Computed values

the Bethe-Salpeter equation for an X-ray absorption spectrum (on r²SCAN's bands) predicts that monoclinic As<sub>2</sub>S<sub>3</sub>O<sub>12</sub> [P2<sub>1</sub>/c] has an O K-edge XANES first-peak cross section (BSE) of 1.93 Mb. the Bethe-Salpeter equation for an X-ray absorption spectrum (on r²SCAN's bands) predicts that triclinic Mg<sub>2</sub>Zr<sub>5</sub>O<sub>12</sub> [P-1] (remark: at one of O's 12 sites) has an O K-edge XANES first-peak cross section (BSE) of 1.65 Mb.